* RbCsI2S6 (space group Pm): r²SCAN effective mass of electrons 0.51 m_e